r2SCAN run on Cr3Nb9S16 [C2/m, #12] finished: bulk modulus B = 96 GPa
HSEsol run on PtSc24Te12S23 [Pmm2, #25] finished: E_f = -1.88 eV per atom
r2SCAN run on wurtzite-derived Zn2PN3 (100) finished: ionisation energy = 5.32 eV
r2SCAN run on Cs3W2Si2N8 [P-4m2] finished: E_f = -0.80 eV per atom
HSE06 run on PbLa2ZrO7 [Imma, #74] finished: calculated band gap = 3.38 eV
r2SCAN+rVV10 run on Ca3La2Ni7 [P-3m1, #164] finished: average surface energy of the equilibrium crystal shape = 0.85 J/m², largest {hkl} Wulff area fraction = 52 %, ECS flatness = 2.48, elongation of the Wulff polyhedron = 1, ECS sphericity = 0.81, E_f of a 5 nm nanoparticle = 0.020 eV per atom
r2SCAN run on ThAl4C4 [P4/n] finished: ΔE vs. competing phases = -28 meV/atom
r2SCAN+rVV10 run on LiZnSnSbO6 [Pnn2, #34] finished: cell volume per atom = 11.2 Å3/atom